Simulation summary

When the (101) surface of LaRu2Sb2 (space group I4/mmm) (12.3 Å film) is calculated with GGA-PBEsol, the work function is 4.54 eV. When Y substituting for Lu in M-type LuTaO4 (space group C2/c) (1 in 4) is calculated with HSE, the lattice constant a is 6.926 Å, the lattice constant b is 10.88 Å, the lattice constant c is 5.029 Å, the mean distance from the doped site to its 8 nearest neighbours is 2.351 Å and the change in volume per atom is 0.683 %. When a neutral La vacancy in CaLa2Si2 (space group P4/mbm) (30-atom cell, from the pure elements) is calculated with HSE (remark: doubtful: it includes the strain energy of another functional's geometry), the formation energy is 3.75 eV. We ran MACE-MPA-0 (machine-learned potential) on tetragonal YPd2Ge2(100) surface (space group I4/mmm, #139) (8.4 Å film) and found that its surface energy is 1.15 J/m². We ran r²SCAN on the (001) surface of PbTe2 (space group Pnnm) (9.5 Å film) and found that its ionization potential is 4.57 eV. We ran r²SCAN on Pd replacing Ir in B2 IrAl (space group Pm-3m, #221) (1 in 16) and found that its substitution energy is 0.67 eV. When the (100) surface of HfTiBi (space group Pnma) (10.9 Å film) is calculated with rev-vdW-DF2, the computed band gap is 0.00 eV. When the (010) surface of YbBr2 (space group Pnnm) (13.5 Å film) is calculated with TASK (remark: 4f levels left out), the computed smallest direct gap is 6.912 eV. We ran r²SCAN+rVV10+SOC on Ga replacing Ge in hexagonal LaRh6Ge3As (space group P-6m2, #187) (1 in 9) and found that its density of states within about 0.4 eV of the Fermi level is 0.375 states/eV per atom. We ran GGA-PBEsol on Au substituting for Cu (5-fold site) in Sr2AgCu3P4 (space group C222) (1 in 9) and found that its density of states within about 0.4 eV of the Fermi level is 0.331 states/eV per atom. When Ge substituting for O (2-fold site) in VMoO5 (space group P4/n) (1 in 20) is calculated with GGA-PBEsol, the lattice constant a is 6.591 Å, the lattice constant c is 4.296 Å, the mean distance from the doped site to its 2 nearest neighbours is 1.914 Å and the change in volume per atom is -2.708 %. When a neutral La vacancy in LaCu4AsP2 (space group P4/nmm) (32-atom cell, from the pure elements) is calculated with SOGGA (remark: doubtful: it includes the strain energy of another functional's geometry), the formation energy is 4.29 eV. When tetragonal BaCrNiAs2 (space group I-4m2, #119) is calculated with r²SCAN (remark: doubtful), the density of states within about 0.4 eV of the Fermi level is 0.392 states/eV per atom, the spin polarisation near the Fermi level is 82.85 % and the largest spin moment on one atom is 2.874 μB. We ran HSEsol on monoclinic CaCdC4N4S4 (space group C2, #5) and found that its computed band gap is 4.03 eV. When Pb substituting for Sb in RbLi2SbBr6 (space group R-3) (1 in 4) is calculated with r²SCAN, the net spin moment of the cell is 1 μB and the largest spin moment on one atom is 0.169 μB. When a neutral vacant F site (12-fold site) in trigonal Na2ThF6 (space group P321, #150) (27-atom cell, from the pure elements) is calculated with GGA-PBEsol, the formation energy is 6.38 eV.